Relaxed structures from a DFT study of Ir on Mg's site in MgZn3Se4 (P-43m)

They can include metastable forms and reference structures, such as a clean host or a free molecule. Learned potentials proposed many of the starting structures, and made any amorphous part.

A periodic cell (IrMg5Se24Zn18, charge +1, atomic moments summing to 1.6 μB), relaxed in r2SCAN:
48
Lattice="-5.7376 -5.7376 5.7376 -5.7376 5.7376 5.7376 -5.7376 0 -11.4751" pbc="T T T"
Se -7.257 1.505 -7.173
Zn -8.609 -2.931 -5.772
Mg -5.784 -0.001 -5.721
Zn -8.613 2.943 -5.697
Se -10.028 -4.414 -4.284
Se -7.253 -1.514 -4.285
Se -10.018 1.512 -4.284
Zn -11.502 -2.921 -2.866
Zn -2.928 -0.065 -2.932
Zn -8.62 -0.005 -2.889
Zn -14.268 0.06 -2.941
Zn -5.728 2.853 -2.853
Zn -11.433 2.952 -2.889
Se -7.193 -4.274 -1.466
Se -10.005 -1.512 -1.508
Se -4.313 -1.451 -1.48
Se -15.749 -1.302 -1.457
Se -12.898 1.506 -1.522
Se -7.218 1.454 -1.478
Se -10.006 4.291 -1.437
Zn -8.606 -2.882 -0.003
Mg -11.443 0.003 -0.037
Mg -5.77 0 0.032
Zn -8.604 2.851 -0.004
Se -1.459 -1.295 1.447
Se -7.201 4.288 1.432
Se -10.018 -4.274 1.462
Se -12.899 -1.451 1.473
Se -7.207 -1.514 1.506
Se -9.992 1.455 1.472
Se -4.31 1.5 1.509
Zn -11.483 2.851 2.847
Zn -5.708 -2.922 2.86
Zn -14.281 -0.062 2.924
Zn -8.593 -0.004 2.885
Zn -2.943 0.06 2.934
Zn -5.77 2.943 2.877
Se -7.186 -4.416 4.281
Se -9.96 -1.511 4.281
Se -4.284 -1.507 4.28
Se -7.19 1.511 4.277
Ir -5.736 -5.727 5.734
Mg -11.427 0.002 5.718
Mg -5.736 0.01 5.735
Zn -8.593 2.948 5.684
Zn -8.599 -2.93 5.763
Se -7.188 -1.506 7.19
Se -9.949 1.51 7.167

A periodic cell (IrMg5Se24Zn18, charge +3), relaxed in r2SCAN with forces of up to 0.32 eV/Å left:
48
Lattice="-5.7376 -5.7376 5.7376 -5.7376 5.7376 5.7376 -5.7376 0 -11.4751" pbc="T T T"
Se -7.231 1.504 -7.171
Zn -8.536 -2.806 -5.838
Mg -5.758 0.006 -5.682
Zn -8.568 2.854 -5.61
Se -10.094 -4.352 -4.364
Se -7.244 -1.504 -4.262
Se -10.002 1.444 -4.275
Se -12.967 -1.458 -4.237
Zn -2.939 -0.123 -2.934
Zn -11.552 -2.819 -2.806
Zn -8.587 -0.015 -2.846
Zn -11.335 2.845 -2.841
Zn -5.737 2.841 -2.839
Se -7.224 -4.281 -1.518
Se -9.98 -1.524 -1.495
Se -4.319 -1.456 -1.467
Se -12.907 1.508 -1.507
Se -7.217 1.466 -1.463
Se -15.838 -1.349 -1.37
Se -10.024 4.297 -1.44
Zn -8.601 -2.924 -0.007
Mg -11.425 -0.002 -0.038
Mg -5.785 0 0.032
Zn -8.605 2.856 -0.004
Se -1.385 -1.359 1.375
Se -7.189 4.295 1.437
Se -9.983 -4.275 1.51
Se -12.892 -1.457 1.458
Se -7.23 -1.522 1.486
Se -9.99 1.465 1.457
Se -4.305 1.509 1.502
Zn -5.648 -2.804 2.788
Zn -8.62 -0.015 2.84
Zn -11.472 2.838 2.833
Zn -5.87 2.849 2.839
Zn -14.267 -0.132 2.93
Zn -2.914 0.12 2.913
Se -4.243 -1.455 4.233
Se -7.112 -4.344 4.35
Se -9.965 -1.505 4.257
Se -7.209 1.445 4.27
Zn -8.642 2.855 5.601
Ir -5.75 -5.71 5.742
Mg -11.453 0.003 5.678
Mg -5.738 -0.011 5.736
Zn -8.67 -2.812 5.829
Se -9.979 1.505 7.164
Zn -8.556 0.122 8.551

A periodic cell (IrMg5Se24Zn18, charge -1, atomic moments summing to 1.6 μB), relaxed in r2SCAN:
48
Lattice="-5.7376 -5.7376 5.7376 -5.7376 5.7376 5.7376 -5.7376 0 -11.4751" pbc="T T T"
Se -7.25 1.479 -7.224
Mg -5.781 -0.004 -5.783
Zn -8.668 2.925 -5.783
Zn -8.631 -2.939 -5.726
Se -7.209 -1.483 -4.28
Se -10.013 1.477 -4.283
Se -9.922 -4.34 -4.188
Zn -11.454 -2.934 -2.897
Zn -5.738 -2.87 -2.86
Zn -8.614 -0.007 -2.89
Zn -2.93 -0.031 -2.94
Zn -11.514 2.933 -2.945
Zn -14.371 -0.052 -2.827
Se -10.011 -1.47 -1.478
Se -4.27 -1.475 -1.465
Se -12.932 1.477 -1.503
Se -7.203 1.458 -1.48
Se -10.011 4.25 -1.466
Se -7.159 -4.27 -1.419
Se -15.851 -1.335 -1.358
Zn -8.602 -2.86 -0.005
Mg -11.485 0.008 -0.016
Mg -5.726 0.007 0.012
Zn -8.605 2.858 -0.004
Se -10.05 -4.267 1.411
Se -1.36 -1.333 1.35
Se -12.94 -1.476 1.458
Se -7.199 -1.472 1.474
Se -10.007 1.459 1.474
Se -4.277 1.478 1.495
Se -7.2 4.25 1.461
Zn -2.841 -0.053 2.82
Zn -11.472 -2.871 2.854
Zn -5.755 -2.938 2.892
Zn -14.281 -0.036 2.932
Zn -8.597 -0.007 2.884
Zn -5.697 2.932 2.936
Se -7.287 -4.341 4.185
Se -10.003 -1.483 4.275
Se -4.267 -1.507 4.265
Se -7.196 1.476 4.276
Ir -5.734 -5.406 5.735
Zn -8.578 -2.935 5.72
Mg -5.736 -0.024 5.735
Mg -11.43 -0.004 5.779
Zn -8.539 2.924 5.774
Se -7.206 -1.504 7.206
Se -9.959 1.479 7.216

A periodic cell (IrMg5Se24Zn18, charge -3), relaxed in r2SCAN with forces of up to 0.23 eV/Å left:
48
Lattice="-5.7376 -5.7376 5.7376 -5.7376 5.7376 5.7376 -5.7376 0 -11.4751" pbc="T T T"
Se -7.177 1.474 -7.293
Se -9.881 -1.445 -7.225
Zn -8.634 2.896 -5.872
Mg -5.76 0.024 -5.8
Zn -8.585 -2.872 -5.678
Se -10.019 -4.298 -4.335
Se -10.007 1.484 -4.332
Se -7.168 -1.421 -4.235
Zn -11.543 2.954 -3.008
Zn -11.39 -2.891 -2.945
Zn -8.617 0.062 -2.885
Zn -5.778 -2.884 -2.809
Zn -2.98 0.003 -2.841
Se -10.012 -1.397 -1.479
Se -12.921 1.503 -1.525
Se -7.215 1.519 -1.463
Se -10.021 4.274 -1.506
Se -7.262 -4.232 -1.405
Se -4.329 -1.503 -1.429
Mg -11.504 0.047 -0.025
Mg -5.82 -0.031 0.041
Zn -8.628 2.92 0.013
Zn -8.616 -2.741 0.063
Se -1.284 -1.267 1.247
Se -10.09 -4.221 1.415
Se -12.984 -1.438 1.421
Se -7.211 -1.473 1.532
Se -4.319 1.442 1.46
Se -10.047 1.506 1.47
Se -7.239 4.282 1.512
Zn -2.769 -0.042 2.719
Zn -11.504 -2.802 2.839
Zn -8.615 -0.02 2.829
Zn -14.383 0.07 2.83
Zn -5.685 2.884 2.917
Zn -4.984 -3.754 3.76
Se -7.458 -4.255 4.229
Se -10.122 -1.37 4.277
Se -7.222 1.471 4.254
Ir -5.617 -5.424 5.409
Zn -8.703 -2.891 5.7
Mg -5.71 -0.038 5.655
Mg -11.514 0.085 5.836
Zn -8.502 2.96 5.788
Se -7.162 -1.527 7.119
Se -9.898 1.476 7.193
Zn -8.554 -0.105 8.553
Se -10.025 -1.404 9.992

A periodic cell (IrMg5Se24Zn18, charge -2, atomic moments summing to 0.8 μB), relaxed in r2SCAN with forces of up to 0.28 eV/Å left:
48
Lattice="-5.7376 -5.7376 5.7376 -5.7376 5.7376 5.7376 -5.7376 0 -11.4751" pbc="T T T"
Se -7.218 1.517 -7.274
Se -9.881 -1.425 -7.205
Mg -5.78 0.034 -5.811
Zn -8.652 2.942 -5.819
Zn -8.52 -2.84 -5.705
Se -9.892 -4.318 -4.324
Se -10.014 1.49 -4.332
Se -7.15 -1.423 -4.231
Zn -11.404 -2.947 -2.979
Zn -11.511 2.971 -3.005
Zn -14.279 -0.091 -2.915
Zn -3.041 -0.072 -2.912
Zn -8.625 0.045 -2.896
Zn -5.763 -2.902 -2.822
Se -10.016 -1.458 -1.532
Se -12.899 1.507 -1.543
Se -7.219 1.499 -1.48
Se -10.019 4.27 -1.487
Se -7.243 -4.257 -1.416
Se -4.346 -1.5 -1.419
Mg -11.48 0.017 -0.057
Zn -8.602 -2.751 0.043
Zn -8.632 2.876 0.002
Mg -5.827 -0.008 0.06
Se -1.322 -1.267 1.286
Se -10.081 -4.24 1.392
Se -12.932 -1.459 1.436
Se -7.209 -1.482 1.525
Se -10.045 1.475 1.463
Se -4.326 1.488 1.494
Se -7.247 4.268 1.481
Zn -8.604 -0.026 2.822
Zn -2.797 -0.018 2.753
Zn -11.465 -2.843 2.855
Zn -14.321 -0.005 2.872
Zn -5.723 2.929 2.943
Zn -5.044 -3.662 3.734
Se -7.507 -4.259 4.094
Se -10.078 -1.405 4.288
Se -7.233 1.487 4.271
Ir -5.697 -5.263 5.467
Zn -8.677 -2.916 5.705
Mg -5.728 -0.023 5.668
Mg -11.491 0.062 5.826
Zn -8.529 2.963 5.798
Se -7.164 -1.54 7.126
Se -9.911 1.474 7.227
Se -10.062 -1.324 10.042

A periodic cell (IrMg5Se24Zn18, atomic moments summing to 2.4 μB), relaxed in r2SCAN:
48
Lattice="-5.7376 -5.7376 5.7376 -5.7376 5.7376 5.7376 -5.7376 0 -11.4751" pbc="T T T"
Zn -8.593 0.003 -8.618
Se -7.214 1.48 -7.205
Zn -8.616 -2.88 -5.753
Mg -5.744 0.007 -5.738
Zn -8.622 2.882 -5.733
Se -10.036 -4.296 -4.305
Se -7.213 -1.476 -4.277
Se -10.005 1.47 -4.27
Zn -11.481 -2.881 -2.883
Zn -8.605 -0.006 -2.871
Zn -2.859 -0.005 -2.86
Zn -11.464 2.884 -2.886
Se -7.21 -4.27 -1.48
Se -10.009 -1.477 -1.477
Se -4.269 -1.465 -1.469
Se -12.941 1.479 -1.485
Se -7.205 1.469 -1.471
Se -10.007 4.277 -1.471
Zn -8.605 -2.872 -0.004
Mg -11.477 0.005 -0.013
Mg -5.734 0.004 0.008
Zn -8.604 2.872 -0.004
Se -1.432 -1.429 1.432
Se -9.999 -4.27 1.473
Se -12.942 -1.466 1.464
Se -7.202 -1.478 1.472
Se -10.004 1.469 1.464
Se -4.268 1.479 1.477
Se -7.202 4.276 1.467
Zn -11.473 -2.869 2.866
Zn -5.727 -2.88 2.874
Zn -14.351 -0.005 2.853
Zn -8.606 -0.006 2.865
Zn -11.474 2.868 2.863
Zn -5.744 2.88 2.879
Se -7.172 -4.296 4.297
Se -9.998 -1.475 4.271
Se -4.263 -1.463 4.26
Se -7.207 1.47 4.265
Ir -5.736 -5.728 5.734
Zn -8.593 -2.88 5.743
Mg -11.468 0.007 5.733
Mg -5.737 0.002 5.735
Zn -8.587 2.885 5.728
Se -7.21 -1.465 7.209
Se -9.994 1.48 7.199
Zn -8.616 0.001 8.611
Se -10.04 -1.431 10.038

A periodic cell (IrMg5Se24Zn18, charge +2, atomic moments summing to 0.8 μB), relaxed in r2SCAN with forces of up to 0.32 eV/Å left:
48
Lattice="-5.7376 -5.7376 5.7376 -5.7376 5.7376 5.7376 -5.7376 0 -11.4751" pbc="T T T"
Se -7.241 1.499 -7.161
Zn -8.595 -2.874 -5.81
Mg -5.762 0.005 -5.684
Zn -8.588 2.897 -5.652
Se -10.11 -4.39 -4.376
Se -12.929 -1.481 -4.276
Se -7.263 -1.514 -4.282
Se -10.013 1.49 -4.274
Zn -11.538 -2.891 -2.851
Zn -2.908 -0.092 -2.902
Zn -8.606 -0.007 -2.869
Zn -11.399 2.898 -2.86
Zn -5.729 2.853 -2.841
Se -7.237 -4.271 -1.512
Se -10.003 -1.527 -1.517
Se -4.321 -1.452 -1.47
Se -15.723 -1.336 -1.477
Se -12.911 1.507 -1.514
Se -7.221 1.464 -1.468
Se -10.023 4.297 -1.441
Zn -8.607 -2.887 -0.002
Mg -11.433 0 -0.045
Mg -5.785 -0.002 0.04
Zn -8.606 2.862 -0.001
Se -7.191 4.299 1.439
Se -9.981 -4.271 1.506
Se -12.895 -1.453 1.465
Se -7.212 -1.529 1.516
Se -1.489 -1.319 1.465
Se -9.994 1.463 1.463
Se -4.308 1.503 1.507
Zn -5.676 -2.89 2.846
Zn -11.485 2.852 2.836
Zn -14.305 -0.095 2.898
Zn -8.608 -0.007 2.864
Zn -5.817 2.893 2.855
Zn -2.956 0.093 2.955
Se -9.957 -1.508 4.278
Se -4.285 -1.479 4.269
Se -7.206 1.49 4.273
Se -7.114 -4.388 4.379
Mg -11.455 0.01 5.682
Mg -5.739 0.018 5.735
Zn -8.627 2.903 5.65
Ir -5.735 5.645 5.73
Zn -8.627 -2.872 5.805
Se -9.971 1.499 7.162
Zn -8.515 0.088 8.51

A periodic cell (IrMg5Se24Zn18, charge -2, atomic moments summing to 0.8 μB), relaxed in r2SCAN:
48
Lattice="-5.7376 -5.7376 5.7376 -5.7376 5.7376 5.7376 -5.7376 0 -11.4751" pbc="T T T"
Se -7.286 1.503 -7.207
Zn -9.175 -3.446 -6.126
Zn -8.729 2.942 -5.786
Mg -5.886 -0.04 -5.725
Se -7.332 -1.544 -4.326
Se -10.06 1.492 -4.294
Se -4.372 1.467 -4.343
Se -9.93 -4.377 -4.035
Zn -3.047 -0.097 -2.958
Zn -11.563 2.993 -3
Zn -11.481 -2.926 -2.851
Zn -5.877 -2.816 -2.874
Zn -8.606 -0.033 -2.938
Zn -5.762 2.861 -2.879
Se -12.934 1.448 -1.593
Se -10.063 -1.429 -1.477
Se -7.252 1.466 -1.485
Se -7.233 -4.257 -1.378
Se -4.366 -1.497 -1.443
Se -10.083 4.219 -1.417
Zn -8.64 -2.763 0.047
Mg -11.535 0.039 -0.008
Mg -5.84 -0.021 0.049
Zn -8.669 2.814 0.013
Se -1.289 -1.215 1.244
Se -12.981 -1.473 1.467
Se -7.225 -1.496 1.52
Se -10.089 1.479 1.511
Se -4.331 1.497 1.462
Se -7.254 4.241 1.454
Zn -2.793 0.009 2.723
Zn -8.61 -0.02 2.817
Zn -5.722 2.938 2.931
Zn -14.3 -0.107 3.025
Zn -5.23 -3.563 3.481
Se -7.45 -4.354 4.109
Se -4.215 -1.386 4.162
Se -10.061 -1.448 4.266
Se -7.231 1.496 4.261
Ir -5.528 -5.104 5.491
Zn -8.655 -2.948 5.668
Mg -5.718 -0.017 5.657
Mg -11.482 0.024 5.796
Zn -8.513 3.007 5.754
Se -7.144 -1.585 7.089
Se -9.882 1.441 7.156
Zn -8.52 -0.135 8.501
Se -10.074 -1.294 10.029

A periodic cell (IrMg5Se24Zn18, charge -1, atomic moments summing to 1.6 μB), relaxed in r2SCAN:
48
Lattice="-5.7376 -5.7376 5.7376 -5.7376 5.7376 5.7376 -5.7376 0 -11.4751" pbc="T T T"
Se -7.23 1.506 -7.253
Se -9.905 -1.47 -7.212
Mg -5.751 0.058 -5.774
Zn -8.647 2.922 -5.78
Zn -8.499 -2.802 -5.705
Se -9.976 -4.263 -4.378
Se -10.03 1.495 -4.323
Se -7.147 -1.405 -4.231
Zn -11.511 2.937 -2.954
Zn -11.443 -2.912 -2.931
Zn -8.63 0.049 -2.891
Zn -2.968 -0.035 -2.877
Zn -5.743 -2.877 -2.831
Se -7.267 -4.248 -1.469
Se -10.025 -1.457 -1.52
Se -12.916 1.497 -1.52
Se -7.238 1.504 -1.471
Se -10.034 4.294 -1.495
Se -4.316 -1.473 -1.42
Zn -8.583 -2.747 0.04
Mg -11.478 0.019 -0.039
Mg -5.834 -0.013 0.049
Zn -8.644 2.898 -0.001
Se -1.337 -1.323 1.328
Se -10.038 -4.224 1.444
Se -12.955 -1.451 1.438
Se -7.182 -1.5 1.526
Se -10.039 1.489 1.462
Se -4.323 1.474 1.494
Se -7.242 4.29 1.477
Zn -14.37 0.004 2.83
Zn -8.591 -0.035 2.795
Zn -2.81 -0.024 2.768
Zn -11.492 -2.842 2.874
Zn -5.767 2.896 2.903
Zn -5.016 -3.719 3.714
Se -7.414 -4.203 4.182
Se -10.064 -1.409 4.278
Se -7.243 1.487 4.267
Ir -5.678 -5.445 5.441
Mg -5.72 -0.016 5.65
Zn -8.702 -2.869 5.746
Mg -11.514 0.064 5.773
Zn -8.549 2.952 5.785
Se -7.15 -1.521 7.119
Se -9.935 1.458 7.203
Zn -8.509 -0.054 8.509
Se -10.01 -1.367 9.962

A periodic cell (IrMg11Se48Zn36, charge +1, atomic moments summing to 1.6 μB), relaxed in r2SCAN:
96
Lattice="5.7376 11.4751 5.7376 5.7376 5.7376 -11.4751 -5.7376 11.4751 -5.7376" pbc="T T T"
Se 1.451 18.538 -15.758
Zn 0.046 14.404 -14.352
Se 1.484 15.754 -12.913
Zn 2.874 8.584 -11.459
Mg 0.022 11.497 -11.496
Zn 2.883 20.098 -11.457
Zn 2.89 14.345 -11.445
Mg 0.012 17.226 -11.443
Se 4.288 9.976 -10.017
Se 1.484 12.942 -9.998
Se -1.454 15.745 -9.988
Se 4.275 15.756 -9.988
Se 1.486 18.698 -9.995
Se 4.283 21.507 -10
Zn -2.807 11.57 -8.665
Zn -0.002 8.649 -8.594
Zn 5.727 8.582 -8.602
Zn 2.883 11.457 -8.611
Zn 5.731 14.334 -8.607
Zn 0.039 14.365 -8.595
Zn 2.88 17.23 -8.591
Zn 0.008 20.08 -8.592
Zn 5.737 20.092 -8.605
Zn 2.887 22.979 -8.601
Zn 2.818 5.835 -8.55
Se 4.278 7.223 -7.173
Se 1.491 10.005 -7.197
Se 7.222 9.988 -7.228
Se 4.28 12.931 -7.208
Se -1.438 12.959 -7.199
Se 1.487 15.764 -7.185
Se 7.192 15.756 -7.207
Se 10.034 18.54 -7.174
Se 4.273 18.706 -7.195
Se 1.482 21.504 -7.217
Se 7.238 21.47 -7.209
Se 4.294 24.478 -7.236
Zn 8.629 14.414 -5.756
Zn 2.893 2.912 -5.746
Mg -0.015 5.755 -5.726
Zn 2.881 8.628 -5.697
Zn -2.863 8.666 -5.718
Ir -5.722 11.482 -5.733
Mg 0.036 11.486 -5.733
Mg 5.771 11.483 -5.74
Zn -2.866 14.318 -5.749
Zn 2.883 14.338 -5.741
Mg -0.004 17.217 -5.712
Mg 5.724 17.224 -5.734
Zn 2.864 20.101 -5.742
Se 1.478 7.2 -4.258
Se -1.433 10.016 -4.264
Se 4.296 10.027 -4.254
Se 1.482 12.96 -4.259
Se 7.255 12.995 -4.284
Se -1.489 15.722 -4.255
Se 4.261 15.76 -4.265
Se 10.042 15.925 -4.279
Se 7.183 18.709 -4.267
Se 4.274 21.505 -4.28
Se 1.459 18.727 -4.239
Zn 0.02 2.844 -2.863
Zn 2.867 5.721 -2.858
Zn -2.856 5.761 -2.867
Zn 0.025 8.603 -2.857
Zn 2.881 11.489 -2.865
Zn 0.02 14.354 -2.857
Zn 5.74 14.359 -2.884
Zn -2.852 17.235 -2.856
Zn 2.871 17.235 -2.865
Zn -0.009 20.146 -2.864
Zn -2.798 11.42 -2.812
Se 1.461 4.239 -1.453
Se -1.458 7.218 -1.46
Se 4.27 7.198 -1.462
Se 1.485 10.014 -1.47
Se -1.457 12.957 -1.457
Se 4.282 12.966 -1.475
Se 1.478 15.766 -1.461
Se 7.204 15.764 -1.474
Se -1.448 18.731 -1.459
Se 4.248 18.73 -1.459
Se 1.466 21.646 -1.451
Mg 0.008 5.741 0.006
Zn 2.868 8.598 -0.01
Mg 0.009 11.469 0.004
Mg 5.745 11.49 -0.019
Zn 2.873 14.35 -0.007
Mg 0.01 17.235 0.005
Se 4.274 10.018 1.446
Se 7.215 12.974 1.44
Se 1.477 7.211 1.474
Se 1.471 12.958 1.467
Se 4.274 15.727 1.494
Se 1.477 18.724 1.463
Zn 2.822 11.419 2.813

A periodic cell (IrMg11Se48Zn36, charge +3), relaxed in r2SCAN:
96
Lattice="5.7376 11.4751 5.7376 5.7376 5.7376 -11.4751 -5.7376 11.4751 -5.7376" pbc="T T T"
Zn 0.113 14.301 -14.3
Se 1.478 15.75 -12.918
Mg 0.013 11.487 -11.481
Zn -2.82 14.394 -11.496
Zn 2.865 20.064 -11.463
Zn 2.832 8.679 -11.362
Zn 2.906 14.35 -11.433
Mg 0.022 17.225 -11.437
Se 4.29 10.051 -10.006
Se 1.477 12.954 -10.005
Se -1.455 15.755 -9.992
Se 4.283 15.78 -9.994
Se 1.483 18.69 -9.989
Se 4.284 21.463 -10.013
Zn -2.783 11.613 -8.668
Zn 2.828 5.849 -8.559
Zn -0.008 8.654 -8.57
Zn 5.643 8.658 -8.562
Zn 2.874 11.522 -8.578
Zn 0.05 14.389 -8.608
Zn 5.72 14.353 -8.618
Zn 2.879 17.236 -8.583
Zn 0.014 20.089 -8.61
Zn 5.73 20.072 -8.592
Zn 2.89 22.936 -8.63
Se 4.284 7.209 -7.179
Se 1.499 10.016 -7.207
Se 7.224 9.968 -7.244
Se -1.42 12.957 -7.197
Se 4.295 12.959 -7.193
Se 1.485 15.77 -7.182
Se 7.201 15.77 -7.199
Se 4.264 18.709 -7.183
Se 1.485 21.502 -7.223
Se 7.246 21.457 -7.202
Se 4.282 24.449 -7.247
Mg 5.778 11.477 -5.754
Zn 8.573 14.308 -5.841
Zn -2.812 14.4 -5.841
Mg 0.012 5.749 -5.747
Zn 2.882 8.645 -5.701
Ir -5.714 11.467 -5.729
Mg 0.057 11.486 -5.729
Zn 2.884 14.355 -5.737
Mg 0 17.219 -5.709
Mg 5.712 17.228 -5.734
Zn 2.845 20.102 -5.746
Zn -2.819 8.564 -5.638
Se -4.362 12.851 -4.375
Se 10.114 15.851 -4.361
Se 1.481 7.214 -4.273
Se -1.431 10.013 -4.275
Se 4.305 10.028 -4.269
Se 1.5 12.957 -4.266
Se 7.26 12.98 -4.281
Se -1.492 15.71 -4.261
Se 4.267 15.767 -4.264
Se 7.183 18.7 -4.264
Se 1.47 18.721 -4.224
Se 4.246 21.497 -4.249
Zn 0.131 2.943 -2.921
Zn 2.913 5.785 -2.878
Zn 2.899 11.491 -2.878
Zn 0.02 14.325 -2.879
Zn 5.737 14.358 -2.903
Zn 2.855 17.199 -2.858
Zn -0.092 20.05 -2.91
Zn -2.816 5.734 -2.839
Zn 0.049 8.61 -2.845
Zn -2.781 11.371 -2.795
Se 1.485 4.315 -1.461
Se -1.454 7.236 -1.466
Se 4.294 7.223 -1.454
Se 1.49 10.04 -1.47
Se -1.477 12.949 -1.486
Se 4.298 12.967 -1.486
Se 1.473 15.726 -1.465
Se 7.241 15.754 -1.512
Se -1.456 18.657 -1.468
Se 4.239 18.712 -1.468
Se 1.39 21.593 -1.377
Mg 0.021 5.796 0.008
Zn 2.863 8.612 -0.028
Mg 0.027 11.5 0.014
Mg 5.754 11.491 -0.042
Zn 2.889 14.331 -0.018
Mg 0.011 17.177 -0.001
Se 4.291 10.028 1.445
Se 7.226 12.964 1.43
Se 1.49 7.244 1.48
Se 1.52 12.963 1.511
Se 4.291 15.718 1.488
Se 1.481 18.646 1.471
Zn 2.853 5.735 2.841
Zn 2.844 11.392 2.822
Se 4.41 12.853 4.392

A periodic cell (IrMg11Se48Zn36, charge -1, atomic moments summing to 1.6 μB), relaxed in r2SCAN:
96
Lattice="5.7376 11.4751 5.7376 5.7376 5.7376 -11.4751 -5.7376 11.4751 -5.7376" pbc="T T T"
Se 1.48 15.72 -12.929
Se 4.278 24.442 -12.933
Zn 2.862 14.315 -11.471
Mg 0.004 17.197 -11.484
Zn 2.872 20.084 -11.47
Se 4.285 9.957 -10.009
Se 1.47 12.915 -9.995
Se -1.462 15.724 -10.009
Se 4.267 15.721 -10.003
Se 1.47 18.673 -10.009
Se 4.26 21.496 -10.004
Zn 8.544 17.182 -8.666
Zn 5.708 25.894 -8.678
Zn 5.784 8.543 -8.623
Zn 2.882 11.427 -8.613
Zn -0.007 14.322 -8.596
Zn 5.735 14.317 -8.598
Zn 2.87 17.198 -8.612
Zn -0.003 20.069 -8.606
Zn 5.725 20.086 -8.612
Zn 2.861 22.965 -8.606
Se 9.921 18.61 -7.29
Se 4.276 7.192 -7.205
Se 1.465 9.987 -7.2
Se 7.217 10.003 -7.203
Se -1.468 12.93 -7.199
Se 4.264 12.915 -7.203
Se 1.466 15.74 -7.201
Se 7.19 15.727 -7.215
Se 4.263 18.674 -7.209
Se 1.465 21.476 -7.21
Se 7.197 21.478 -7.209
Se 4.272 24.444 -7.229
Zn 8.632 20.029 -5.771
Zn 2.879 8.585 -5.744
Mg -0.008 11.46 -5.733
Mg 5.763 11.477 -5.729
Zn -2.886 14.282 -5.691
Zn 2.867 14.331 -5.739
Zn 8.679 14.428 -5.706
Mg 0.008 17.215 -5.711
Mg 5.746 17.208 -5.741
Zn 2.864 20.075 -5.729
Mg 5.717 22.95 -5.749
Se 10.128 15.886 -4.387
Se 1.48 7.177 -4.267
Se -1.454 9.983 -4.257
Se 4.274 10.003 -4.271
Se 1.465 12.935 -4.267
Se 7.226 12.973 -4.28
Se -1.466 15.742 -4.257
Se 4.264 15.738 -4.272
Se 7.206 18.674 -4.27
Se 4.247 21.489 -4.256
Se -4.18 12.864 -4.181
Se 1.456 18.71 -4.247
Zn 2.862 5.689 -2.855
Zn 0.004 8.576 -2.876
Zn 2.862 11.46 -2.866
Zn 0.003 14.345 -2.865
Zn 5.744 14.337 -2.871
Zn 2.866 17.227 -2.877
Zn 8.663 17.181 -2.927
Zn 5.728 20.069 -2.88
Zn -2.803 11.44 -2.802
Zn -2.843 17.219 -2.842
Zn 0.029 20.166 -2.793
Zn 2.81 22.918 -2.813
Se 1.465 4.219 -1.453
Se -1.465 7.179 -1.465
Se 4.272 7.178 -1.472
Se 1.472 9.983 -1.469
Se 4.264 12.936 -1.472
Se 1.469 15.758 -1.478
Se 7.219 15.751 -1.49
Se 4.245 18.705 -1.466
Se -1.429 12.956 -1.428
Se 1.351 21.624 -1.347
Ir -0.001 0.338 0
Mg 0.003 5.7 0.003
Zn 2.877 8.58 -0.002
Mg 0.004 11.448 0.005
Mg 5.733 11.47 0.01
Zn 8.595 14.332 -0.009
Zn 2.86 14.35 -0.011
Mg 0.002 17.23 0.002
Mg 5.726 17.212 -0.02
Zn 2.799 20.156 -0.03
Se 1.431 12.96 1.432
Se 1.469 7.182 1.469
Se 4.259 9.989 1.455
Se 7.205 12.937 1.469
Se 4.265 15.74 1.461
Se 1.465 18.698 1.464
Zn 5.702 14.289 2.896
Zn 2.849 17.21 2.85
